Computed values

compound; space group; case; method; result
BiIrS; P2₁3, No. 198; p-type transport; HSE06+SOC; "(S²σ/τ)_max at T = 300 K 15 ×10¹⁰ W/(m K² s); (S²σ/τ)_max at T = 600 K 38 ×10¹⁰ W/(m K² s); (S²σ/τ)_max at T = 900 K 55 ×10¹⁰ W/(m K² s)"
AlGaO₆Te; P4₂nm, No. 102; -; HSE06; "ε_inf 3.66; refractive index 1.91; double refraction 0.079; reflectance R (hν < E_g) 0.098; electronic dipole polarizability 10.1 Å³ per formula unit"
ordered Hg₀.₂Cd₀.₈Se; R3m, No. 160; -; r2SCAN and r2SCAN+rVV10; highest polar LO phonon frequency 202 1/cm
Au₃Nd₃Sb₄; I4̄3d, No. 220; absolute temperature 600 K; r2SCAN+rVV10; "phonon frequency below which 50% of the heat is carried 30 1/cm; phonon frequency below which 90% of the heat is carried 67 1/cm"